Calculated properties

With rev-vdW-DF2 on r²SCAN+rVV10 geometries, we obtain for one N2 molecule in Ga2O3 (amorphous) (remark: not checked against measurements; a learned potential made the glass) an E(host + gas) − E(host) − E(free gas) at the most stable site (median of 5 cells) of 1.12 eV.
With r²SCAN + one-dimensional multiphonon theory with HSE06 coupling, we obtain for a magnesium-for-hafnium substitution (MgHf) in ferroelectric orthorhombic hafnium(IV) oxide (net spin 1 μB at charge -1 and 0 μB at charge -2) (remark: one charge is never the lowest (negative U); from an extrapolated curve; near or past the s-wave limit, so it only shows fast capture; such values missed their lab check badly, and real capture can be far faster) a direct non-radiative multiphonon capture cross-section for holes at room temperature, defect initially in charge state -2 of 1e-13 cm².
With PBEsol ΔSCF on r²SCAN+rVV10 geometries, we obtain for a C atom (bonded to 3 H and C) of intact adsorbed EtOH on OH-terminated α-Al2O3(0001) with terminal and bridging OH densities of 5.1 and 5.1 nm⁻², respectively (coverage 0.73 per nm²) (remark: not checked against measurements; a bond of the surface opens) a ΔBE(C 1s) relative to the C bonded to 3 H and C in gaseous C2H5OH of 0.46 eV.
With r²SCAN on r²SCAN+rVV10 geometries, we obtain for an O atom (bonded to H and C) of intact adsorbed HCOOH on bare GaAs(110) (coverage 0.74 per nm²) (remark: less sure, as electrons probably drifted into a level that the hole pulls down) a Bader charge on O in the core-hole state, including the charge of the hole of -0.79 e and an adsorbate's uptake of Bader electrons in response to core ionisation (overstates the charge transfer) of 0.43.
Calculations on an O atom (bonded to 2 Ga and 1 Zn; to 3 Ga and 1 Zn without the defect; 3.45 Å from the defect) at an O vacancy (charge +2; the missing O was bonded to 1 Ga and 2 Zn; nearest metals Zn at 1.9 Å, Ga at 2.2 Å, Zn at 2.6 Å, Ga at 3.2 Å and Ga at 3.9 Å) in amorphous Ga-Zn oxide (Ga:Zn = 1:2) with HSE06 on r²SCAN geometries (remark: such values missed their lab check; a learned potential made the glass; includes a lasting rearrangement of the glass) yield a ¹⁷O C_Q of 5.36 MHz.
Calculations on an O atom (neighbours Ga at 1.82 Å (which has 4 O), Ga at 1.91 Å (4 O), Ga at 1.92 Å (4 O); 1.84 Å from the defect) at an O vacancy (charge +2; the missing O was bonded to 1 In and 2 Ga; nearest metals Ga at 1.9 Å, Ga at 2.2 Å, In at 2.7 Å, Ga at 3.2 Å and Zn at 3.5 Å) in amorphous InGaZnO4 of low density (5.24 g/cm³) with LAK with a full core hole on r²SCAN geometries (remark: such values missed their lab check; a learned potential made the glass) yield an E_onset(with defect) − E_onset(without defect) for the same atom's O K-edge absorption of -0.46 eV and a change in oxygen K-edge X-ray absorption centroid energy from that of the same atom without the defect of 0.24 eV.
Calculations on a Ga atom (bonded to 4 O; 3.52 Å from the defect) at interstitial H (charge +1; as a hydroxyl; nearest metals Ga at 2.4 Å, Ga at 2.5 Å, Zn at 2.8 Å, Zn at 2.8 Å and Ga at 3.0 Å) in amorphous oxide of Ga and Zn in the atomic ratio 1:1 with DFT-r2SCAN (remark: such values missed their lab check; a learned potential made the glass) yield a gallium-71 quadrupolar coupling C_Q of 14.4 MHz and an asymmetry parameter of the nuclear quadrupole interaction of 0.63.
With DFT-r2SCAN, we obtain for an O atom (bonded to 3 In and 1 Zn; 3.40 Å from the defect) at an O vacancy holding one H (charge -1; as H on metal; the missing O was bonded to 2 In and 1 Ga; nearest metals In at 1.8 Å, In at 1.8 Å, Ga at 2.1 Å, In at 3.1 Å and Ga at 3.2 Å) in amorphous 4:2:3 indium-gallium-zinc oxide (remark: not checked against measurements; a learned potential made the glass; it may ionize in a larger cell; metals trap two of the electrons, and in HSE06 such forms are almost never as stable as charge +1; without the cell's charged background, about 0.2 eV higher per unit of positive charge; with the core hole its sign may differ) an initial-state O 1s core-level binding energy shift relative to the O average in the defect-free film of 0.21 eV and a change in the atom's initial-state O 1s binding energy on introducing the defect of 0.01 eV.